La4Rh3 (I-43d, no. 220), neutral antisite Rh on the La sublattice, La-rich environment, 28 atoms per supercell by r²SCAN+D3(BJ)-ATM -> defect formation energy 3.48 eV